The neutral Vac_{Pt} defect in Ru2PtGa3 [P4/mmm] (24-site supercell) was studied in HSE06, where its density of states within about 0.4 eV of the Fermi energy equals 0.268 states/eV per atom.
Within r2SCAN+D3(BJ), Ta3MoS7Se [R3m] is found to have a unit-cell parameter a of 3.302 Å and a c-axis lattice parameter of 73.53 Å.
A freestanding sheet of CoPt3Se8 [R-3m] (1L) was studied in rVV10, where its E_f equals -0.16 eV per atom.
A freestanding sheet of WMo2Se4Te2 [Cm] (number of layers: 2) was studied in LDA, where its average electron effective mass equals 0.55 m0.